Q: What does PBEsol ΔSCF on r²SCAN+rVV10 geometries give for a surface O atom (bonded to Si, and to Si of the adsorbate; level with the adsorbate-free surface's top heavy atom) beside the adsorbed product of the step O-H* + SiMe3(NC4H8) → O-SiMe2(NC4H8)* + CH4 on hydroxylated α-cristobalite SiO<sub>2</sub>(101) (single silanols, 4.9 OH/nm²) (areal coverage of 0.61 per square nanometer) (remark: its lab check passed, but had no case like this; the product may have lower forms)?
A: The core-level O 1s binding energy (from the vacuum level of the adsorbate-free surface, calibrated to one measured line) is 537.65 eV and the core-level O 1s binding-energy shift (relative to the substrate's own line) is -0.29 eV.

Q: What does PBEsol ΔSCF on r²SCAN+rVV10 geometries give for a surface O atom (bonded to H and Al, and to Ti of the adsorbate; 0.7 Å below the adsorbate-free surface's top heavy atom) beside intact adsorbed TiI4 on amorphous Al2O3 with 7.2 OH per nm² (coverage 0.90 per nm²) (remark: its lab check passed, but had no case like this; one small patch, and a learned potential made the glass; the surface is metastable, as it has a lower form; partly dissociated, with a bond stretched by over 18%; a bond of the surface opens)?
A: The core-level O 1s binding energy (from the vacuum level of the adsorbate-free surface, calibrated to one measured line) is 536.64 eV and the core-level O 1s binding-energy shift (relative to the substrate's own line) is 0.60 eV.

Task: estimate the HSE06 ΔSCF on r²SCAN+rVV10 geometries result for an O atom (in C2H5O; bonded to C, and to 2 Zn of the surface) of reacted Si(OEt)4 (split into C6H15O3Si (on O and Zn) and C2H5O (on Zn)) on InGaZnO<sub>4</sub> (amorphous, bare surface) (areal coverage of 0.86 per square nanometer) (remark: its lab check passed, but had no case like this; one small patch, and a learned potential made the glass; other products may be lower).
Answer: core-level O 1s binding energy (from the vacuum level of the adsorbate-free surface, calibrated to one measured line) 536.96 eV and core-level O 1s binding-energy shift (relative to the substrate's own line) 0.91 eV

Task: estimate the r²SCAN ΔSCF on r²SCAN+rVV10 geometries result for a surface O atom (bonded to 3 Hf, and to Ti of the adsorbate; 1.3 Å below the adsorbate-free surface's top heavy atom) beside the adsorbed product of the step O-H* + Ti(OiPr)4 → O-Ti(OiPr)3* + iPrOH on hydroxylated monoclinic HfO2(-111), with 2.3 terminal OH and 2.3 bridging OH per nm² (coverage 0.76 per nm²) (remark: its lab check passed, but had no case like this; the product may have lower forms).
Answer: core-level O 1s binding energy (from the vacuum level of the adsorbate-free surface, calibrated to one measured line) 535.08 eV, core-level O 1s binding-energy shift (relative to the substrate's own line) -0.12 eV, initial-state part of the O 1s shift (relative to the substrate's own line) -0.12 eV and final-state (screening) part of the O 1s shift (relative to the substrate's own line) 0.00 eV

Q: What does r²SCAN ΔSCF on r²SCAN+rVV10 geometries give for a surface O atom (bonded to H, and to B of the adsorbate; 1.6 Å above the adsorbate-free surface's top heavy atom) beside reacted BH3 (split into B (on Ir and O), 2 × H (on Ir) and OH (with O from the slab, with no bond to the surface)) on (2×2)-O_fcc/Ir(111) at θ_O = 0.25 (areal coverage of 0.98 per square nanometer) (remark: its lab check passed, but had no case like this; other products may be lower)?
A: The core-level O 1s binding energy (from the Fermi level, calibrated to one measured line) is 531.89 eV.

Q: What does HSE06 ΔSCF on r²SCAN+rVV10 geometries give for an O atom (in C9H17N2O3Zr; bonded to O and C; one of 2 alike) of the adsorbed product of the step O-Zr(C5H5)(NMe2)2* + O3 → O-Zr(NMe2)2(C5H5O3)* (earlier: ZrCp(NMe2)3 binds at O-H and loses NMe2 as HNMe2) on hydroxylated monoclinic ZrO2(-111), with 4.5 bridging OH per nm² (coverage 0.75 per nm²) (remark: its lab check passed, but had no case like this; the product may have lower forms; less sure, as electrons probably drifted into a level that the hole pulls down)?
A: The core-level O 1s binding energy (from the vacuum level of the adsorbate-free surface, calibrated to one measured line) is 538.20 eV and the core-level O 1s binding-energy shift (relative to the substrate's own line) is 3.57 eV.

Task: estimate the r²SCAN ΔSCF on r²SCAN+rVV10 geometries result for a surface O atom (bonded to Si, and to Mo of the adsorbate; level with the adsorbate-free surface's top heavy atom; one of 2 alike) beside the adsorbed product of the step O-H* + O-MoO2Cl* → (O)2MoO2* + HCl (earlier: MoO2Cl2 binds at O-H and loses Cl as HCl) on OH/H-terminated Si(100)-(2×1) (one of each per dimer, all OH on the same side of the dimer row) (areal coverage of 0.85 per square nanometer) (remark: its lab check passed, but had no case like this; the product may have lower forms; less sure, as electrons probably drifted into a level that the hole pulls down).
Answer: core-level O 1s binding energy (from the vacuum level of the adsorbate-free surface, calibrated to one measured line) 535.76 eV

Task: estimate the PBEsol ΔSCF on r²SCAN+rVV10 geometries result for an O atom (in C4CrO4; bonded to C, and to Ru of the surface; O-C 1.21 Å, O-surface Ru 2.24 Å) of reacted Cr(CO)6 (split into C4CrO4 (on Ru) and 2 × CO (on Ru)) on clean Ru(0001) surface (areal coverage of 0.99 per square nanometer) (remark: its lab check passed, but had no case like this; other products may be lower).
Answer: core-level O 1s binding energy (from the Fermi level, calibrated to one measured line) 531.46 eV